Simulation summary

With r2SCAN+rVV10, we obtain for ordered FrMnBr<sub>0.5</sub>Cl<sub>2.5</sub> (space group Amm2, orthorhombic) (+0.8% strain applied along the [100] axis) (remark: not the ground state) a magnetic moment per atom of 1.00 μB per atom.
Calculations on RuNiAgAl2 (space group I4mm) with GGA-PBEsol yield a volume of 13.4 Å³/atom.
With GGA-PBEsol, we obtain for scheelite hafnium germanate (under biaxial strain of +2.4% in the (001) plane, other dimensions fixed) an E(ε) − E(0) of 20.99 meV/atom and an average in-plane stress (tensile positive) of 12.92 GPa.
Calculations on Sc3Ti3Ru2Al4 (space group I4/mmm) with DFT-LDA (remark: doubtful: it includes the strain energy of another functional's geometry) yield an energy relative to the composition-weighted average of Sc<sub>3</sub>RuAl<sub>2</sub> and Ti<sub>3</sub>RuAl<sub>2</sub> in their P4/mmm forms of 17.74 meV/atom.
Calculations on Ge<sub>3</sub>P<sub>4</sub> (space group P-43m, cubic) with PET-OMat-S (machine-learned potential) yield a lattice thermal conductivity (κ<sub>xx</sub> + κ<sub>yy</sub> + κ<sub>zz</sub>)/3 at 300 K of 19.42 W/m-K and a κ<sub>l</sub>,avg (300 K, no isotope scattering) of 21.89 W/m-K.
Calculations on ordered Mg<sub>0.2</sub>Cd<sub>0.8</sub>Se<sub>0.4</sub>Te<sub>0.6</sub> (space group R3m, rhombohedral) (under an applied pressure of 4 GPa) with PET-OMat-S (machine-learned potential) yield a frequency of the lowest Γ-point optical mode (negative values denote imaginary frequencies) of 17.21 cm^-1.
Calculations on SnGe<sub>5</sub> (space group P3m1, trigonal) with revTPSS (remark: doubtful: it includes the strain energy of another functional's geometry) yield an E<sub>form</sub> of 0.03 eV per atom.
Calculations on germanium antimonide (GeSb) (space group Fm-3m, cubic) (keeping the AuSb lattice) with LAK yield a density of states within about 0.2 eV of the Fermi energy of 0.462 states/eV per atom.
Calculations on GaAl<sub>2</sub>As<sub>3</sub> (space group I-4m2, tetragonal) (under an applied pressure of 1 GPa) with vdW-DF2 yield a volume of 24.7 Å³/atom.
With TPSS, we obtain for B1 scandium monosulfide (+2.4% strain applied along the [110] axis) a density of states within about 0.2 eV of the Fermi energy of 0.519 states/eV per atom and an average v<sub>F</sub> of 7.282 10⁵ m/s.
With B3LYP, we obtain for NSe<sub>2</sub> (space group Im-3, cubic) a computed direct gap E<sub>g</sub>,dir of 1.157 eV.
With r²SCAN, we obtain for V<sub>3</sub>WRu<sub>2</sub> (space group P4/mmm, tetragonal) a volume of 13.7 Å³/atom.